{"compound": "an isolated pair of neutral Zn and Pb atoms", "system": "lowest electronic state found, relative to the separate atoms", "method": "scalar-relativistic CCSD(T)", "remark": "not checked against measurements; lacks spin-orbit coupling, which matters here", "V(r = 1.1 Å) [eV]": 131.9, "V(r = 1.2 Å) [eV]": 83.45, "V(r = 1.3 Å) [eV]": 53.31, "V(r = 1.4 Å) [eV]": 34.31, "V(r = 1.5 Å) [eV]": 22.16, "V(r = 1.6 Å) [eV]": 14.29}
{"compound": "isolated neutral Os–Au atom pair", "system": "zero of energy at infinitely separated atoms, lowest electronic state obtained", "method": "scalar-relativistic PBE0", "remark": "not checked against measurements; lacks spin-orbit coupling, which matters here", "V(r = 2 Å) [eV]": 1.156, "V(r = 2.2 Å) [eV]": -1.147, "V(r = 2.4 Å) [eV]": -1.839}